Simulation summary

Task: estimate the r2SCAN meta-GGA result for NiCuZn in I4mm, No. 107.
Answer: spectral width of the hyperbolic regime 0.00 eV and average interband ε₂ between 800 and 2500 nm 31

Q: What does r2SCAN meta-GGA give for CaY3Ag4 in P4/mmm, No. 123?
A: The spectral width of the hyperbolic regime is 0.00 eV and the average interband ε₂ between 800 and 2500 nm is 29.